{"compound": "gas-phase reaction MoO2(NMe2)2 → MoO2H(NMe2) + MeN=CH2", "method": "ωB97M(2)//PBE0-D3(BJ)", "remark": "not checked against measurements", "ΔH‡_298K for a single step [kJ/mol]": 195.7}
{"compound": "gas-phase reaction GeH3I → GeH2 + HI", "method": "PBE0-D3(BJ)", "remark": "not checked against measurements; the saddle lies below the separated products", "ΔH‡_298K for a single step [kJ/mol]": 206.2, "molar entropy of activation for one step at 298 K and 1 bar [J/(mol K)]": 30}
{"compound": "gas-phase reaction Ge(OtBu)4 + H2S → Ge(OtBu)3(SH) + tBuOH", "method": "r2SCAN-D4//PBE0-D3(BJ)", "remark": "not checked against measurements; the barrier from the reactants' complex may be much higher", "ΔH‡ (298 K), one step, relative to separated reactants [kJ/mol]": 90.8}
{"compound": "gas-phase protolysis WH2Cp2 + N2H4 → WH2(NH2NH)Cp + CpH", "method": "r2SCAN-D4//ωB97X-D3(BJ)", "remark": "the same calculation in ωB97M-V missed its lab check on activation energies", "enthalpy of activation at 298 K (singlet pathway, from separated reactants) [kJ/mol]": 125.8}
{"compound": "gas-phase formation of MoH(O)Cl3 and SiHCl3 from MoOCl4 and SiH2Cl2 via ligand exchange", "method": "CCSD(T)//ωB97X-D3(BJ)", "remark": "not checked against measurements; its basis overbinds saddles with such heavy atoms, so the barrier is probably too low", "enthalpy of activation at 298 K (singlet pathway, from separated reactants) [kJ/mol]": 66.2}
{"compound": "the gas-phase protolysis GaF3 + HCOOH → Ga(HCOO)F2 + HF", "method": "PW6B95-D3(BJ)//ωB97X-D3(BJ)", "remark": "the same calculation in ωB97M-V missed its lab check on activation energies; the saddle lies below the separated products", "enthalpy of activation at 298 K (singlet pathway, from separated reactants) [kJ/mol]": -60.5}
{"compound": "gas-phase abstraction Ni(tmeda)Cl2 + OH → Ni(CH3N(CH3)CH2CHN(CH3)CH3)Cl2 + H2O", "system": "tmeda: tetramethylethylenediamine", "method": "r2SCAN-D4//ωB97X-D3(BJ)", "remark": "the same calculation in ωB97M-V missed its lab check on activation energies; spin-contaminated", "activation enthalpy at 298 K relative to the separated reactants on the doublet surface [kJ/mol]": -38.9}
{"compound": "gas-phase reaction HfCl3(OEt) → HfCl3(OH) + C2H4", "method": "ωB97M(2)//PBE0-D3(BJ)", "remark": "not checked against measurements", "ΔH‡_298K for a single step [kJ/mol]": 254.8}
{"compound": "vapor-phase conversion of Ru(CO)4 into RuH(CH3)(CO)4 via CH4 oxidative addition", "method": "r2SCAN-D4//ωB97X-D3(BJ)", "remark": "the same calculation in ωB97M-V missed its lab check on activation energies", "enthalpy of activation at 298 K (singlet pathway, from separated reactants) [kJ/mol]": 53.6}
{"compound": "the gas-phase protolysis Pt(MeCp)(CH3)3 + HN(CH3)2 → Pt(N(CH3)2)(MeCp)(CH3)2 + CH4", "method": "r2SCAN-D4//ωB97X-D3(BJ)", "remark": "the same calculation in ωB97M-V missed its lab check on activation energies", "enthalpy of activation at 298 K (singlet pathway, from separated reactants) [kJ/mol]": 148.5}
{"compound": "gas-phase reaction CH3CH2SH + Si(OCH3)(OSiH3)3 → Si(OH)(OSiH3)3 + CH3CH2SCH3", "system": "second reactant: a molecular model of a methoxy group; surface modeled: silica", "method": "ωB97M-V//ωB97X-D3(BJ)", "remark": "not checked against measurements", "enthalpy of activation at 298 K (singlet pathway, from separated reactants) [kJ/mol]": 282.2}
{"compound": "gas-phase abstraction Ru(PhEt)(chd) + H → Ru(cyclo[C(CHCH3)CHCHCHCHCH])(chd) + H2", "system": "PhEt: ethylbenzene, chd: 1,3-cyclohexadiene", "method": "ωB97M-V//ωB97X-D3(BJ)", "remark": "this method missed its lab check on activation energies", "activation enthalpy at 298 K relative to the separated reactants on the doublet surface [kJ/mol]": 25.4}